DFT results

Compound & System & Theory & Remark & Isotropic ¹⁷⁷Hf hyperfine coupling a [MHz] & Axial ¹⁷⁷Hf hyperfine coupling b (A∥ = a + 2b) [MHz] \\
\hline
m-hafnium oxide & Hf-site Nb paired with O-site S, charge 0, spin 1/2, on the O site with 3 Hf at a mean 2.08 Å, about C1 symmetry, nucleus: Hf with 6 O at 2.04 to 2.34 Å and 1 S at 2.38 Å, 4.41 Å from the atom with the most spin & r2SCAN on HSE06 geometries & hardly checked against measurements for such a metal; the isotropic part lacks core polarization & 21.6 & 1.27 \\